Computed values

formula & system & theory & remark & log10 of the equilibrium fractional coverage by the intact molecule, ignoring reactions (250 °C) \\
\hline
TiN(111), with a full layer of O in the places of the next N, and H on one O in three, carrying the product of Ru(chd)(CO)3 → Ru(chd)(CO)2* + CO & H2 adsorbed, surface cell area 0.93 nm², p = 10 Pa & transition-state theory on rev-vdW-DF2//r²SCAN+rVV10 & not checked against measurements & -7.4 \\